DFT results

Calculations on Al2SbAs in P-4m2 with GGA-PBE yield a formation energy per atom of -0.29 eV/atom.